Formula & System & Theory & Remark & Reactive adsorption energy from the gas (negative if exothermic) [eV] \\
\hline
SiMe3(NMe2) adsorbed on bare WC(0001), ending in W & coverage 1.14 per nm², reacted: split into SiC4H12N (on W), CH2 (on W) and H (on W), 1 Si-C and 1 C-H bonds opened & vdW-DF2 & the same calculation in r2SCAN+rVV10 missed its lab check; other products may be lower & -1.65 \\